Computed values

* Si3GeSn2 (I-4m2, No. 119): DFT (PBEsol) G_Hill 42.55 GPa, Hill Young's modulus EH 105.3 GPa, elastic modulus C11 129.1 GPa, elastic modulus C12 23.70 GPa, elastic modulus C13 46.40 GPa